First-principles data

a single In adatom on bare wurtzite ZnO(10-10) was studied in r²SCAN+rVV10 (remark: may depend on the cell and k-mesh), where its distance to the nearest O atom (at its lowest site) equals 2.30 Å, its height above the clean surface's outermost atom (at its lowest site) equals 1.80 Å, its Bader charge (at its lowest site) equals 0.74 e and its magnitude of its Hirshfeld spin moment (at its lowest site) equals 0.03 μB.